ordered ZnS0.2Te0.8 (I-4); Stillinger-Weber (force field); atomic volume 26.5 Å3/atom